Calculations on an added Sn atom in a-SiOCN (11% H) (charge 0, mean over cells' lowest sites) with r²SCAN (remark: this method missed its lab check; the glass is a bond-switching model) yield a distance from Sn to its nearest atom of 1.93 Å.